Computed values

| compound | symmetry | system | method | remark | computed band gap [eV] | experiment |
|---|---|---|---|---|---|---|
| ScPt7Ge2 | I4/mmm | - | r2SCAN | - | 0.0 | - |
| Li4Ge2Si3O12 | R-3c | - | evGW0 | - | 7.9 | - |
| Nd5CSe4 | I4/m | - | r²SCAN+rVV10 | 4f levels left out | 0.0 | - |
| Zr12(CN)C7N4 | P3m1 | non-spin-polarized | r2SCAN | - | 0.0 | - |
| CdZnTe2 | I-42d | - | an optimally tuned hybrid with spin-orbit coupling | - | 1.9 | - |
| Sr16Ge15NbO48 | Fm-3m | - | r²SCANh | - | 0.0 | - |
| Cd8Zn3PtTe12 | P1 | - | r²SCANh | - | 0.7 | - |
| CsYZnTe3 | Cmcm | - | HSE06 | - | 2.2 | - |
| CsPrSe2 | R-3m | - | an optimally tuned hybrid | 4f levels left out | 3.2 | - |
| Zr6Nb2O17 | C2 | - | HSE06 | - | 4.5 | - |
| B1 LaP | - | - | HSE06 | - | 0.1 | - |
| Ge23SiO48 | C2 | - | r²SCANh | - | 5.3 | - |
| CuTiPS5 | P-1 | - | HSE06+D3 | - | 1.4 | - |
| Ta2Pd | Fmmm | - | r²SCAN+rVV10 | - | 0.0 | - |
| CuAu-type AgInS2 | - | - | HSE06 | - | 1.3 | AgInS2 (chalcopyrite, I-42d): band gap = 1.9 eV |
| epsilon-VO(PO4) | Cc | - | GW (G0W0@r²SCAN) | - | 3.7 | - |